## Hg4ZnSe5 (R3m), (11-20) surface, 4.3 Å film
r2SCAN+D3(BJ) results
ionization energy: 5.61 eV

## monoclinic HfTiGa2As2 (#5)
DFT (PBEsol) results
calculated VBM–CBM gap: 0.00 eV

## tetragonal WMoO6 (#103), Ta dopant on a W site (Ta_W), 1 out of 4
DFT (PBE) results
remark: doubtful
net spin magnetisation per cell: 0.455 Bohr magnetons
highest spin moment of any atom: 0.041 Bohr magnetons

## monoclinic Cd3Hg3Se2STe3 (#8)
PET-OMat-S (machine-learned potential) results
formation energy: -0.32 eV atom⁻¹

## rhombohedral LuOF (#166), (0001)-oriented surface, 18.6 Å thick
HSE06@PBE results
calculated lowest direct band-gap energy E_dir: 6.603 eV

## trigonal Ga8TeSe7 (#156), neutral missing Ga atom (v_Ga) (site 1 of 8), calculated in a cell of 48 atoms
PBE+D3(BJ) results
remark: doubtful
net spin magnetisation per cell: 0.240 Bohr magnetons
highest spin moment of any atom: 0.011 Bohr magnetons

## tetragonal SrPd2As2 (#139), (100)-oriented surface, 8.7 Å thick
DFT (PBEsol) results
remark: doubtful
electronic density of states near the Fermi level (within about 0.2 eV): 0.396 states/eV per atom

## TaVP2O10 (Cm)
DFT (PBEsol) results
crystallographic density Dx: 4.390 g/cc
mean NN distance: 1.572 Å
a: 8.781 Å
lattice constant b: 6.363 Å
cell length c: 6.362 Å
conventional-cell β: 105.0 degrees